With PET-OMat-S+D3(BJ) (machine-learned potential), we obtain for Hf3ZrS8 (P2/m) an energy relative to the R-3m order of -0.137 meV/atom. With OFR2, we obtain for monoclinic ordered Hf1.5Zr0.5C (Pm, #6) (remark: doubtful: it includes the strain energy of another functional's geometry) an energy relative to the R-3m order of 0.057 meV/atom. With HISS, we obtain for rhombohedral Sr2BiI (R-3m, #166) (ordering with P2/m symmetry, 50% of pairs unlike) (remark: doubtful: it includes the strain energy of another functional's geometry) an energy relative to the R-3m order of -0.005 meV/atom. With RPA@r²SCAN, we obtain for tetragonal ordered Sn0.5Ge0.5Se (P4/mmm, #123) an energy relative to the R-3m order of 23.13 meV/atom. With DFT (r2SCAN), we obtain for orthorhombic ordered ScAs0.5Sb0.5 (Imma, #74) an energy relative to the R-3m order of 24.71 meV/atom. With DFT (PBEsol), we obtain for monoclinic Ba2Ir3Pt (C2/c, #15) (remark: doubtful) an energy relative to the R-3m order of 1.672 meV/atom. With DFT (r2SCAN), we obtain for LaLuP2 (R-3m) (P2/m order with 50% unlike pairs) an energy relative to the R-3m order of 0.003 meV/atom. Calculations on tetragonal CaGeTe2 (P4/mmm, #123) with DFT-LDA (remark: doubtful: it includes the strain energy of another functional's geometry) yield an energy relative to the R-3m order of -20.58 meV/atom. With PET-OMat-S (machine-learned potential), we obtain for cubic TiAg (Fd-3m, #227) an energy relative to the R-3m order of 117.4 meV/atom. With SOGGA, we obtain for CdSn3Se4 (R-3m) (R3m order with 25% unlike pairs) (remark: doubtful: it includes the strain energy of another functional's geometry) an energy relative to the R-3m order of 0.229 meV/atom. Calculations on rhombohedral Ba4AgAu2Bi (R3m, #160) (ordering with R3m symmetry, 50% of pairs unlike) with GAM (remark: doubtful: it includes the strain energy of another functional's geometry) yield an energy relative to the R-3m order of -6.486 meV/atom. With DFT (r2SCAN), we obtain for La4AgZn2Al (C2/m) (C2/m order) (remark: doubtful: it includes the strain energy of another functional's geometry) an energy relative to the R-3m order of -1.068 meV/atom. With DFT (PBEsol), we obtain for tetragonal Cs4AsI (P4/mmm, #123) (ordering with P2/m symmetry, 67% of pairs unlike) an energy relative to the R-3m order of -12.23 meV/atom. Calculations on monoclinic ordered Zr0.25Ti0.75S2 (C2/m, #12) with r²SCAN+SOC (remark: doubtful: it includes the strain energy of another functional's geometry) yield an energy relative to the R-3m order of -0.004 meV/atom. Calculations on Na2BrI (Imma) with DFT (PBEsol) yield an energy relative to the R-3m order of 5.956 meV/atom. Calculations on orthorhombic PdAu (Imma, #74) with EAM (force field) yield an energy relative to the R-3m order of -5.213 meV/atom. Calculations on orthorhombic CaHfN2 (Imma, #74) (ordered P-1 structure) with DFT-LDA (remark: doubtful: it includes the strain energy of another functional's geometry) yield an energy relative to the R-3m order of 149.2 meV/atom. With DFT (PBEsol), we obtain for orthorhombic ordered LaP0.5As0.5 (Imma, #74) an energy relative to the R-3m order of 2.794 meV/atom. With hybrid DFT (HSE06), we obtain for orthorhombic Ba2PdS (Imma, #74) an energy relative to the R-3m order of -4.877 meV/atom. With optB86b-vdW, we obtain for rhombohedral CaZrN2 (R-3m, #166) (ordering with P2/m symmetry, 50% of pairs unlike) (remark: doubtful: it includes the strain energy of another functional's geometry) an energy relative to the R-3m order of -0.005 meV/atom. Calculations on rhombohedral Y5Ti3N8 (R-3m, #166) (ordering with C2/m symmetry, 50% of pairs unlike) with HSE03 (remark: doubtful: it includes the strain energy of another functional's geometry) yield an energy relative to the R-3m order of 0.001 meV/atom. Calculations on monoclinic IrCo2AgAl4 (C2, #5) with BEEF-vdW (remark: doubtful: it includes the strain energy of another functional's geometry) yield an energy relative to the R-3m order of -3.901 meV/atom. Calculations on Pb2SnCdTe4 (R3m) (R3m order with 10% unlike pairs) with hybrid DFT (HSE06) (remark: doubtful: it includes the strain energy of another functional's geometry) yield an energy relative to the R-3m order of 6.920 meV/atom. With PBEsol+SOC, we obtain for Sb2AsTe (C2/m) (P2/m order with 50% unlike pairs) (remark: doubtful: it includes the strain energy of another functional's geometry) an energy relative to the R-3m order of 1.604 meV/atom.